rev-vdW-DF2 run on α-cristobalite SiO2(101) with 4.9 single silanols per nm², band of the Si-O stretch of O bonded to Ru and Si (one mode per cell) at the reacting site before the step O-Ru(C5H5)(CO)2* + H2O → O-Ru(OH)(CO)2* + CpH (earlier: RuCpEt(CO)2 binds at O-H and loses Et as C2H6), 1.6 nm² cell finished: d_avg of the bonds involved in the stretching mode = 1.615 angstrom